DFT results

| formula | system | method | remark | core-level Si 2p3/2 binding energy (from the vacuum level of the adsorbate-free surface, calibrated to one measured line) [eV] |
|---|---|---|---|---|
| hydroxylated monoclinic ZrO2(-111) surface (4.5 bridging OH/nm²) | Si atom (bonded to 4 Cl, and to 2 O of the surface) of intact adsorbed SiCl4, adsorption density 0.75 nm⁻² | r²SCAN ΔSCF on r²SCAN+rVV10 geometries | its lab check passed, but had no case like this; partly dissociated, with a bond stretched by over 18%; a bond of the surface opens | 107.76 |